Task: estimate the r2SCAN+rVV10 result for the reaction SiCl2(g) + H* → SiHCl2* (insertion in a surface bond) at a surface Si atom on H/Si(001)-(2×1) with ε∥ = −3.0% (2.22 nm² surface cell).
Answer: length of the new Si-Si bond in the product 2.35 Å and length of the new Si-H bond in the product 1.48 Å